First-principles data

r2SCAN+rVV10 gives the band of the symmetric N-C stretch of CH3 bonded to N (one mode per cell) at the reacting site after the step SiMe3(NMe2) → SiMe3* + NMe2* on bare (111)-oriented Au (cell covering 1.2 square nanometres) (remark: not checked against measurements; the real surface's full reconstruction is left out; the product may have lower forms) an infrared intensity (per cell, field normal to the surface) of 14 km/mol.
HSE06-D3(BJ)//r2SCAN+rVV10 with a ωB97M-V cluster correction predicts that the etch step (*N)3Si(OH) + H2O(g) + H2O(g) → (*N)2Si(OH)2 + *NH + H2O(g) (H2O breaking the Si-N back bond, with a second H2O as the proton's relay) on (10-10) face of beta-Si₃N₄ carrying 4.5 NH₂ and 4.5 NH groups per square nanometer (computational cell spanning 1.32 nm² in the surface plane) (remark: not checked against measurements) has a co-adsorption energy of both molecules before reaction (negative if bound) of -1.23 eV, a reaction energy (from the separated reactants to the separated products) of 0.31 eV and a reaction energy (from the separated reactants to the adsorbed products, before desorption) of 0.00 eV.
RPBE predicts that hafnium disilicide (Cmcm, orthorhombic) (C49-type, c < a < b, uniaxial tensile stress along [010], other stress components zero) has a true tensile stress (at 15% tensile strain) of 15.1 GPa, a true tensile stress (at 17.5% tensile strain) of 16.2 GPa, a true tensile stress (at 20% tensile strain) of 16.8 GPa, a true tensile stress (at 22.5% tensile strain) of 16.7 GPa and a true tensile stress (at 25% tensile strain) of 16.2 GPa.
LAK on r2SCAN geometries predicts that an O atom (neighbours Ga at 1.81 Å (which has 4 O), Ga at 1.82 Å (4 O), Zn at 2.07 Å (4 O); 3.41 Å from the defect) at an O vacancy (charge 0; the missing O was bonded to 2 Ga and 1 Zn; nearest metals Ga at 1.2 Å, Ga at 1.6 Å, Zn at 2.5 Å, Ga at 3.1 Å and Ga at 3.3 Å) in non-crystalline Ga-Zn oxide of metal composition Ga:Zn = 5:1 (remark: such values missed their lab check; a learned potential made the glass) has a quadrupole coupling C_Q of ¹⁷O of -5.25 MHz and a field-gradient asymmetry η of 0.63.
r2SCAN + Landauer transport predicts that Ru at the Σ9 (114)[1-10] symmetric tilt grain boundary in fcc Rh (substituting for Rh, 0.82 solute atoms per nm²) (remark: this method missed its lab check on pure metals' clean boundaries; may not be converged) has a specific resistance added to the clean boundary's of 0.007 fΩ m², a specific resistance of 0.416 fΩ m², a mean electron reflection probability of 49.7 % and a Landauer conductance per area of 1.194 ×10¹⁵ S/m².
RPBE gives C in place of Si at the coincidence heterointerface of tetragonal MoSi₂(110) and pure Ti(0001) (one solute atom per 0.71 nm², with Ti strained 2.8% and 2.5% to fit a 4:9 surface-cell match at 0.1° rotation) (remark: the same calculation in r2SCAN missed its lab check; an idealized interface, with no sites tried inside the Ti; a lower structure may exist; a lower, rearranged form isn't counted; the conductor would break within itself first) a Rice-Wang change in the work of separation per solute atom (negative if embrittling) (solute on the MoSi2 fracture surface) of 0.56 eV.
optB88-vdW on rev-vdW-DF2 geometries gives an ordered monolayer of the carboxylic acid C12H25NO2 (R-COOH → RCOO* + ½ H2, R = 11-aminoundecyl) on bare Mo(110) (remark: not checked against measurements; a small difference, which magnifies errors; at one density or more, a carboxylate has bent over, and binds through its carbon too) a reaction energy per added molecule (on going from 3.58 to 4.09 per nm², negative if favourable) of -3.2 eV and a reaction energy per added molecule (on going from 4.09 to 4.77 per nm², negative if favourable) of -3.9 eV.
transition-state theory on r2SCAN+rVV10 gives the reaction O-SbI2* + H2O → O-SbI(OH)* + HI (co-reactant's ligand exchange; following O-H* + SbI3 → O-SbI2* + HI; the grafted Sb is bonded to one O of the surface) on SiO₂(101) surface (α-cristobalite) bearing 4.9 OH/nm² as single silanols (cell cross-section 1.63 nm² parallel to the surface) (remark: this method missed its lab check on barriers; a lower path may exist; the products lie above the transition state) a log10 of the rate constant of crossing the barrier in s⁻¹ (from the adsorbed state, 300 °C) of 3.6 and a log10 of the rate constant of crossing the barrier in s⁻¹ (from the adsorbed state, 400 °C) of 4.8.